First-principles data

Calculations on the recoil ejection of TiO from the surface of initially bare TiN(100), then modified (N replaced by 2 O: 2.8 per nm²) (kick along the outward normal to the group TiO as a whole, which has 3 Ti-N and 2 Ti-O bonds to the surface and whose Ti lies 1.64 Å below the highest atom, 0.71 nm² cell at 0 K, one trajectory after a recoil of 6.981 eV) with r²SCAN molecular dynamics yield a TiO kinetic energy perpendicular to the surface at 13.03 fs of 5.89 eV, a TiO kinetic energy perpendicular to the surface at 24.05 fs of 4.42 eV, a TiO kinetic energy perpendicular to the surface at 40.03 fs of 2.71 eV, a TiO kinetic energy perpendicular to the surface at 59.68 fs of 1.57 eV, a TiO kinetic energy perpendicular to the surface at 84.94 fs of 1.02 eV and a TiO kinetic energy perpendicular to the surface at 115.82 fs of 0.73 eV.